1. TiTaSiGe (Cm), (010) surface, 5.4 Å film: optB86b-vdW work function 4.45 eV
2. Sn2Pt2Se7S, sheet: HSEsol calculated band gap 1.53 eV